According to HSE06 hybrid DFT, CaMgGeO4 (Pnma) has a computed bandgap of 5.56 eV.
According to PBEsol+DMFT at 600 K with a fixed double counting, paramagnetic, Fe$_{2}$MnAl (I4/mmm, tetragonal) has a computed paramagnetic-phase band gap from dynamical mean-field theory of 0.0 eV, a largest DMFT instantaneous on-site magnetic moment (z component) of 3.08 μB and a DMFT persistent local moment of 2.68 μB.
At the r2SCAN meta-GGA level, the (20-21) surface of MnGe (P63/mmc) shows a surface energy of 1.29 J m-2.
At the r2SCAN meta-GGA level, Pr$_{3}$Ge$_{2}$Si$_{2}$(001) (Immm, orthorhombic) shows a surface energy of 0.83 J m-2.
According to r2SCAN meta-GGA, Gd$_{3}$GaO$_{6}$ (Cmc2$_{1}$, orthorhombic) has a mass density of 7.64 g/cc, an energy relative to competing phases of -9 meV per atom and a crystal binding energy relative to isolated atoms of 6.54 eV atom⁻¹.
At the r²SCAN+DMFT at 600 K, paramagnetic level, MgCrVO4 (Imma) (double counting: following, kelvin: 600) shows a computed paramagnetic-phase band gap from dynamical mean-field theory of 1.2 eV, a largest long-lived local moment along one axis in paramagnetic DMFT of 2.89 μB and a largest DMFT instantaneous on-site magnetic moment (z component) of 3.01 μB.
According to HSE06 hybrid DFT, Tl$_{2}$MnGeTe$_{4}$ (I$\bar{4}$2m, tetragonal) has a computed bandgap of 0.77 eV.
According to r2SCAN meta-GGA, Ba$_{2}$LaReO$_{6}$ (Fm$\bar{3}$m, cubic) has a computed bandgap of 0.00 eV.
According to r2SCAN meta-GGA, TiNiH3 (Cmcm) has a total magnetic moment per atom of 0.00 μ_B/atom.
At the r2SCAN meta-GGA level, monoclinic ZrO2 (P21/c) shows a modulus of rigidity of 92 GPa and an elastic modulus (E) of 237 GPa. Experiment gives it a shear modulus of 97 GPa (monoclinic, polycrystal, extrapolated to zero porosity) and a Young's modulus of 240 GPa (monoclinic, ceramic).
According to HSE06 hybrid DFT, ordered In$_{0.2}$Al$_{0.8}$Sb (Imm2, orthorhombic) has a computed bandgap of 1.60 eV.
According to DD-r²SCANH with spin-orbit coupling, Na$_{2}$ZnGeO$_{4}$ (Pc, monoclinic) has an E$_{g}$^dir − E$_{g}$ (DD-r2SCANH) of 0.03 eV.
According to r2SCAN meta-GGA, Ti$_{2}$CuIn (I4/mmm, tetragonal) (element: Ti) has an average screening-induced shift of the titanium 2p3/2 level of -0.26 eV.
At the r2SCAN meta-GGA level, CuMnTeO$_{6}$ (Pc, monoclinic) shows a ΔH$_{f}$ of -1.28 eV atom⁻¹.
At the r²SCAN+rVV10 level, AgVP$_{2}$S$_{6}$ (P1, triclinic) shows a B$_{0}$ of 34 GPa.
According to r2SCAN meta-GGA, Sb3AsTe3 (R-3m) has a mass density of 6.15 g/cc, an energy relative to competing phases of 26 meV per atom, a crystal binding energy relative to isolated atoms of 2.54 eV atom⁻¹ and a density of states at the Fermi level of 0.05 per eV per atom.